{"compound": "Cu2SnS3(010) slab", "space_group": "#44", "system": "17.1 Å film", "method": "HSE06", "calculated energy gap [eV]": 0.72}
{"compound": "Sn2GeSi9", "space_group": "Pmm2", "system": "P substituting for Si (site 4 of 9), 1 in 36", "method": "HSE06", "calculated E_LUMO − E_HOMO [eV]": 0.000}